{"compound": "MoP", "space_group": "P63/mmc", "system": "(11-20) surface, 6.4 Å film", "method": "r²SCAN", "electron work function [eV]": 4.6}